Calculated properties

Compound; Symmetry; Functional; Remark; Result
AgAu8Ga6; R-3; r2SCAN; -; "volume-normalized absorption cross section of a small nanosphere in water (400–700 nm) 14 μm²/μm³; volume-normalized absorption cross section of a small nanosphere in water (700–1350 nm) 2.3 μm²/μm³"
Cd2MnPuO6; R-3; HSE06; -; calculated Eg^dir 2.49 eV
YZrW4; F-43m; r2SCAN; -; "elastic constant C11 275 GPa; elastic constant C12 158 GPa; elastic constant C44 79.2 GPa"
Sr2NiGa; R3m; r²SCAN+rVV10; metallic, and in good metals electrons carry most of the heat; "bulk-to-shear modulus ratio 4.04; P-wave velocity VP 2.94 km/s; vt 1.27 km/s; average acoustic velocity 1.43 km/s; characteristic Debye temperature Θ 135 K; glass limit of κ_lat 0.31 W/(m K)"
Cu2AuZnAl; P2_1/m; r2SCAN; -; "R at λ = 450 nm 55 %; R at λ = 550 nm 69 %; R at λ = 633 nm 77 %; R at λ = 650 nm 78 %"
TiMnCo2Pt2Al2; P-4m2; r2SCAN; -; "Im ε_inter at ħω = 0.5 eV 25; Im ε_inter at ħω = 0.75 eV 12; Im ε_inter at ħω = 1 eV 7.1; Im ε_inter at ħω = 1.25 eV 9.3; Im ε_inter at ħω = 1.5 eV 14; Im ε_inter at ħω = 2 eV 21"
Cu2Au3Ge; P4/mmm; r2SCAN; -; calculated band gap with SOC 0.00 eV
Ca2Zn3Al6; P-62m; r2SCAN; -; "unscreened Drude plasma frequency ħω_p 3.78 eV; lowest bare plasma energy over all polarisations 3.31 eV; lowest volume plasmon energy Ep 13.35 eV; solar absorptance of an opaque sample 41 %; T_vis of a 10 nm film 10 %; energy width ΔE of the hyperbolic window 0.00 eV"
α-Mn2V2O7; P-1; r²SCAN+U; -; ΔEf -2.33 eV atom⁻¹
Pu(OH)2Cl; P2_1/m; r²SCAN+U; -; Pu spin moment magnitude (with SOC) 4.32 Bohr magnetons
Y2Rh3Pt; R-3m; r2SCAN; -; "Y 4d orbital occupancy per atom 2.0; mean energy of the filled yttrium 4d states measured from the Fermi level -2.80 eV; Rh 4d orbital occupancy per atom 8.3; mean energy of the filled rhodium 4d states measured from the Fermi level -2.62 eV; Pt 5d orbital occupancy per atom 8.9; mean energy of the filled platinum 5d states measured from the Fermi level -3.92 eV"
Cs2CaPuI6; Fm-3m; r²SCAN+rVV10; -; CBM effective mass 0.54 m₀